Simulation summary

orthorhombic W-Al compound WAl (space group Cmmm) by DFT (r2SCAN) => lowest zone-center optical phonon frequency (negative if imaginary) 62.96 cm-1
tetragonal Bi2ScAlO6 (bismuth scandium aluminum oxide) (space group P4/mmm) by MACE-MPA-0 (machine-learned potential) => lowest zone-center optical phonon frequency (negative if imaginary) -272.0 cm-1
hexagonal silicon carbide (space group P63/mmc), at 8 GPa by GFN1-xTB (tight binding) (remark: doubtful: it relaxed to a cell whose proportions differ from the given one's by over 8%) => lowest zone-center optical phonon frequency (negative if imaginary) 28.06 cm-1
Sn (space group P63/mmc) by DFT (PBEsol) => lowest zone-center optical phonon frequency (negative if imaginary) 27.36 cm-1
cubic FeNaCs2F6 (space group Fm-3m) by MACE-MPA-0 (machine-learned potential) => lowest zone-center optical phonon frequency (negative if imaginary) 73.26 cm-1
powellite (calcium molybdate) by DFT (r2SCAN) => lowest zone-center optical phonon frequency (negative if imaginary) 113.3 cm-1
orthorhombic ordered Cd0.8Hg0.2Se0.4Te0.6 (space group Imm2) by PET-OMAD-S (machine-learned potential) => lowest zone-center optical phonon frequency (negative if imaginary) 20.97 cm-1
orthorhombic Ti2CoAuP2 (titanium cobalt gold phosphide) (space group Pmn21) by PET-OMat-S (machine-learned potential) => lowest zone-center optical phonon frequency (negative if imaginary) 64.74 cm-1
B20 ruthenium monosilicide, +1.5% uniaxial strain along [111] by PET-OMat-S (machine-learned potential) => lowest zone-center optical phonon frequency (negative if imaginary) 132.6 cm-1
cubic Mn-Co-Cu-Pb compound MnCoCuPb (space group F-43m) by MACE-MPA-0 (machine-learned potential) => lowest zone-center optical phonon frequency (negative if imaginary) 113.5 cm-1
MnRuCo2Ni4 (space group Pmm2) by PET-OMat-S (machine-learned potential) => lowest zone-center optical phonon frequency (negative if imaginary) 133.0 cm-1
trigonal ZnCd2S2Se (space group P3m1), +3.6% uniaxial strain along [11-20], other dimensions held by DFT (PBE) => lowest zone-center optical phonon frequency (negative if imaginary) 39.09 cm-1
anti-Ruddlesden-Popper Ba4Sb2O (space group I4/mmm) by DFT (PBE) => lowest zone-center optical phonon frequency (negative if imaginary) -87.74 cm-1
trigonal ordered Ga0.75Al0.25Sb (space group P3m1) by PET-OMAD-S (machine-learned potential) => lowest zone-center optical phonon frequency (negative if imaginary) 35.46 cm-1
cubic cesium lithium molybdate by AM05 => lowest zone-center optical phonon frequency (negative if imaginary) -84.60 cm-1
monoclinic SnSi5Ge6 (space group C2), -2% biaxial strain in the (010) plane by GFN1-xTB (tight binding) => lowest zone-center optical phonon frequency (negative if imaginary) 50.39 cm-1
hexagonal lithium chloride (space group P63mc), +4.5% shear strain between [0001] and [11-20] by DFT (PBEsol) => lowest zone-center optical phonon frequency (negative if imaginary) 72.75 cm-1, orientationally averaged electronic relative permittivity εr,∞ 2.541, isotropically averaged refractive index n(λ → ∞) 1.594; vs expt.: unstrained LiCl (NaCl type, Fm-3m): refractive index = 1.662 (at 589 nm, 291 K); unstrained LiCl (phase not stated): electronic permittivity = 2.78 (4 K)
CrReS6 (space group P4/m) by MACE-MPA-0 (machine-learned potential) => lowest zone-center optical phonon frequency (negative if imaginary) -59.68 cm-1
1T-hafnium diselenide, -1.5% biaxial strain in the (0001) plane by MACE-MPA-0+D3(BJ) (machine-learned potential) => lowest zone-center optical phonon frequency (negative if imaginary) 127.7 cm-1
tetragonal Y2TiAlO6 (yttrium titanium aluminum oxide) (space group P4/mmm) by DFT (PBE) => lowest zone-center optical phonon frequency (negative if imaginary) -113.1 cm-1
rhombohedral ordered NiSn0.25Si0.75 (space group R3) by MACE-MPA-0 (machine-learned potential) => lowest zone-center optical phonon frequency (negative if imaginary) 95.32 cm-1
Mn2PCl (space group R-3m) by PET-OMat-S (machine-learned potential) (remark: doubtful: it relaxed to a cell whose proportions differ from the given one's by over 8%) => lowest zone-center optical phonon frequency (negative if imaginary) -64.19 cm-1
trigonal B2NP (space group P3m1) by DFT (PBEsol) => lowest zone-center optical phonon frequency (negative if imaginary) 265.4 cm-1
orthorhombic In3AsSb2 (space group Imm2), at 4 GPa by vdW-DF-C09 => lowest zone-center optical phonon frequency (negative if imaginary) 31.02 cm-1